Compound & System & Functional & Remark & Change in atomic-sphere s occupancy Δns (same atom, with the defect minus without) \\
\hline
low-density a-InGaZnO4 (ρ = 5.24 g/cm³) & Ga atom (with a share of the trapped electrons; neighbours O at 1.86, 1.88 and 1.90 Å; nearest metal In at 2.64 Å; 2.19 Å from the defect) at an O vacancy holding one H (charge -1; as H on metal; the missing O was bonded to 2 Ga and 1 Zn; nearest metals Ga at 2.0 Å, Ga at 2.2 Å, In at 2.6 Å, Zn at 2.6 Å and Ga at 3.3 Å) & r²SCAN & a learned potential made the glass; it may ionize in a larger cell; metals trap two of the electrons, and in HSE06 such forms are almost never as stable as charge +1 & 0.09 \\